Computed values

binary-encounter-Bethe (BEB) theory on Hartree-Fock orbitals with an ωB97M-V threshold run on gaseous AlH2(OMe), name: dihydrido(methoxo)aluminium (remark: not checked against measurements) finished: total ionisation cross section σ_ion for 12 eV electrons = 0.207 Å², total ionisation cross section σ_ion for 15 eV electrons = 1.06 Å², total ionisation cross section σ_ion for 20 eV electrons = 2.86 Å², total ionisation cross section σ_ion for 30 eV electrons = 5.48 Å², total ionisation cross section σ_ion for 50 eV electrons = 7.52 Å², total ionisation cross section σ_ion for 70 eV electrons = 7.93 Å²